According to r²SCAN, Y12Co6Pt [Im-3, No. 204] has a saturation magnetic polarisation Js of 0.003 T and a spin polarization at the Fermi level of 44 %.

At the r²SCAN level, Ba2LaTaO6 [C2/m, No. 12] shows an elastic modulus c46 of -10.1 GPa.